crystal  system  method  remark  result
Ge(111):H (1 H per top Ge)  etch step (*Ge)GeH2F + HCl(g) → *GeH + GeH2ClF(g) (HCl breaking the last Ge-Ge back bond), cell area 1.25 nm²  RPBE//r²SCAN+rVV10  r2SCAN+rVV10 missed its lab check on barriers  energy barrier from the adsorbed reactants to the transition state 1.60 eV; ΔE_TS vs. isolated reactants 1.54 eV; reverse barrier from the adsorbed products 1.74 eV
low-cristobalite SiO₂(101) carrying 4.9 single silanol (≡Si–OH) sites per nm²  etch step (*O)3SiF + H2O(g) → (*O)2SiF(OH) + *OH (H2O breaking the Si-O back bond; biaxially strained by -4%), cell area 1.50 nm²  rev-vdW-DF2//r²SCAN+rVV10  r2SCAN+rVV10 missed its lab check on barriers  energy barrier from the adsorbed reactants to the transition state 1.72 eV; ΔE_TS vs. isolated reactants 1.06 eV; reverse activation energy 1.37 eV